With PET-OMAD-S (machine-learned potential), we obtain for NbTiSiGe3 (space group C2) (remark: without LO-TO splitting) a highest-frequency Γ mode without LO–TO splitting of 347 cm⁻¹.